Computed values

According to r²SCAN+D4, Mg2C (Fm-3m) (-1.5% biaxial strain in the (001) plane) has a V/N of 12.8 A^3/atom.